r²SCAN ΔSCF on r²SCAN+rVV10 geometries predicts that a surface Ni atom (bonded to 4 Si, and to I of the adsorbate; 0.1 Å above the adsorbate-free surface's top heavy atom) beside reacted SiH2I2 (split into SiH2 (on Ni and Si), I (on Ni) and I (on Si)) on clean (010)-oriented NiSi surface (Pnma convention, b shorter than a and c) (coverage 0.89 × 10¹⁴ cm⁻²) (remark: its lab check passed, but had no case like this; the thin slab distorts; the surface is metastable, as it has a lower form; other products may be lower) has a core-level Ni 2p3/2 binding-energy shift (relative to the substrate's own line) of -0.83 eV, an initial-state part of the Ni 2p3/2 shift (relative to the substrate's own line) of -0.80 eV and a final-state (screening) part of the Ni 2p3/2 shift (relative to the substrate's own line) of -0.03 eV.